DFT results

With r²SCAN, we obtain for a (110)-oriented film of cerium monotelluride (thickness ≈ 8 Å, Bi substituted for the outermost Ce) a vacuum work function of 4.26 eV.
With GGA-PBE, we obtain for the (001) surface of monoclinic Ti3Zr2N5 (C2/m, no. 12) (9.8-Å-thick slab) a vacuum work function of 2.09 eV.